La2FeTe4 in Pbam, #55 by r2SCAN+rVV10 => computed smallest direct gap 0.14 eV
V4MoS8 in Cm, #8 by r2SCAN => largest site-resolved magnetic moment 1.80 μB, saturation magnetization 0.00 T, magnitude of the spin polarization at the Fermi level 0.00 %
InTi2RuO5 in C2/m, #12 by r2SCAN+U => heat of formation -2.3 eV/atom
wurtzite AgBr in P63mc, #186, type: rock salt by derived from the RPA on a second structure type (on r2SCAN's orbitals) => magnitude of the RPA total-energy difference relative to the rocksalt (B1) phase 40 meV atom⁻¹
CaBi2SnO8 in C2/m, #12 by r2SCAN => shear modulus G 69 GPa, elastic modulus (E) 179 GPa
Sc2Ge in P-62m, #189 by r2SCAN => total magnetic moment per atom 0.7 μB per atom
Ba3GeSe5 in I4/mcm, #140 by r2SCAN => mass density 5.22 g cm⁻³, cohesive energy per atom 4.25 eV/atom
Sn2TeS in R-3m, (21-34) surface by r2SCAN+rVV10 => E_surf 0.3 J/m²
CuSiO3 in Pbcm, double counting: following, bands: pbesol, kelvin: 600 by PBEsol+DMFT at 600 K => spectral weight on magnetic ions normalised to the total at the poorer edge of the DMFT energy gap, assigned 0 if there is no gap or a broad band sets it 49 %
CoGa6O in P21/c, #14 by r2SCAN => volume 16 Å3/atom
Cs2MgNbTe4 in I-42m, j: 0.1, double counting: fixed, bands: pbesol, kelvin: 600 by PBEsol+DMFT at 600 K with J = 0.1 eV and a fixed double counting, paramagnetic => computed paramagnetic-phase band gap from dynamical mean-field theory 0.0 eV, correlation-induced mass enhancement calculated with DMFT 1.38, γ per formula unit (DMFT) 17.3 mJ/(mol K²), maximum single-axis long-lived local moment of the paramagnetic phase from DMFT 0.54 μB, highest DMFT-calculated instantaneous local moment along the quantization axis 1.65 μB
NaTaWN4 in P-1 by r2SCAN => volume 14 Å3/atom
MoMn5C3 in Cm by r2SCAN => shear modulus G 90 GPa, elastic modulus (E) 229 GPa
Zn2GaSbN4 in I-4, #82 by HSE06 => computed band gap Eg 1.8 eV
Zr2Cr3Si5 in P4/mnc by r2SCAN => heat of formation -0.4 eV/atom
Ti2AuGa in P42/mmc, #131 by r2SCAN => volume 16 Å3/atom
Ba4Sc2Cr4HfV2As2O8 in P4/mmm, #123 by r2SCAN (remark: the magnetic order is undecided) => total magnetic moment per atom 0.4 μB per atom
NbFeSi in Pnma, #62 by PBEsol => heat of formation -0.7 eV/atom
Mg3BN3 in P63/mmc, (10-10) surface by r2SCAN => E_surf 1.1 J/m²
L21 Au2MnIn by r2SCAN (remark: the magnetic order is undecided) => total magnetic moment per atom 1.1 μB per atom
Lu2NiO5 in P21/c, #14 by r2SCAN+U => mass density 9.41 g cm⁻³, energy above the convex hull of competing phases 104 meV atom⁻¹
AgVI3 in R3c by r2SCAN+U+rVV10 => shear modulus G 14 GPa, elastic modulus (E) 37 GPa
AgCuAl2O4 in P-6m2, #187, (11-20) slab by r2SCAN => E_surf 1.4 J/m²
CaLaCuMnO6 in Pc, #7 by HSE06 => computed band gap Eg 1.9 eV